DFT results

(101)-oriented α-cristobalite SiO2 with a single-silanol surface concentration of 4.9 × 10¹⁴ cm⁻², Cr atom (in CrHO3; bonded to 3 O, and to O of the surface) of the adsorbed product of the step O-CrO2Cl* + H2O → O-CrO2(OH)* + HCl (earlier: CrO2Cl2 binds at O-H and loses Cl as HCl), adsorbate coverage of 0.61 per nm²
functional: r2SCAN ΔSCF on r2SCAN+rVV10 geometries
remark: not checked against measurements; the product may have lower forms; less sure for a transition metal in a compound
initial-state contribution to the Cr 2p3/2 core-level shift relative to Cr bonded to 2 O and 2 Cl in gas-phase CrO2Cl2: -0.37 eV